According to r²SCAN, Co1 Ir1 Mg1 Zr1 [F$\bar{4}$3m] (+1.5% (110) biaxial strain) has a D$_{calc}$ of 9.660 g cm⁻³, an average nearest-neighbour interatomic distance of 2.710 Å, a shortest Zr–neighbor distance in the first coordination shell of 2.709 Å, a longest Zr–X distance (X = first-shell neighbor) of 2.763 Å and an ε$_{zz}$ (z normal to the (110) plane) of -1.127 %.
At the GGA-PBEsol level, Al1 La1 Zn1 [Imm2] (+2% (001) biaxial strain) (remark: without LO-TO splitting) shows a highest Γ-point phonon frequency of 267 1/cm.